Calculated properties

[HSE06 hybrid DFT] Nb₂WMo₄ (100) surface in Fmm2, 7.9 Å slab: DOS within ~0.2 eV of E_F = 0.634 states/eV per atom
[DFT (PBEsol)] YCoSn (100) surface in Pnma, 14.4 Å slab: DOS within ~0.2 eV of E_F = 0.757 states/eV per atom
[rev-vdW-DF2] VSn₂Se₆ in C2/m: DOS within ~0.2 eV of E_F = 0.543 states/eV per atom, spin polarization near E_F = 47.68 %, max. atomic spin moment m_s = 0.867 μ_B
[HSE06 hybrid DFT] MgHf₂Ni₂ (100) surface in P4/mbm, 7.2 Å slab: DOS within ~0.2 eV of E_F = 0.507 states/eV per atom
[r2SCAN+SOC] Ti₂NbIn (110) surface in P4/mmm, 9.4 Å slab: DOS within ~0.2 eV of E_F = 1.264 states/eV per atom
[r2SCAN meta-GGA] Cr4N in Fdd2, (110) surface, 9.4 Å film: DOS within ~0.2 eV of E_F = 0.856 states/eV per atom
[DFT (PBEsol)] Ti₂AgCu₃ in P3m1: DOS within ~0.2 eV of E_F = 0.810 states/eV per atom
[r2SCAN meta-GGA] Zr2FeSi2 in P4/mbm, (100) surface, 6.1 Å film: DOS within ~0.2 eV of E_F = 0.764 states/eV per atom